Compound; System; Functional; Remark; Result
GaMe3 adsorbed on a free monolayer of h-BN; coverage 0.74 per nm², intact; rev-vdW-DF2//r2SCAN+rVV10; not checked against measurements; energy of adsorption, negative when adsorption is favorable -0.47 eV
tetragonal (P42/nmc) HfO₂ with Ce on 12.5% of the cation sites, the dopants occupying adjacent cation planes in turn, normal to the b axis of the polar phase; stress-free, Hf28Ce4O64 cell; HSE; not checked against measurements; ⟨ε∞⟩ 4.62